Simulation summary

| formula | symmetry | case | method | surface energy per unit area [J m-2] |
|---|---|---|---|---|
| Mo₃W(010) surface | Cmmm | 8.9 Å thick film | EAM (force field) | 2.27 |